bilayer of GaSe-type Ga2SSe (Se-Ga-Ga-S from the bottom) on GaS midway between AbbA BaaB and AbbA CbbC stacking, site letters run upward, cations lowercase and anions uppercase, layers constrained to equal in-plane lattice constants by rev-vdW-DF2 (remark: not checked against measurements; sensitive to the choice of valence shells) -> E − E(AbbA BaaB) 12.65 meV per unit cell, interlayer separation measured between the facing planes of atoms 3.303 Å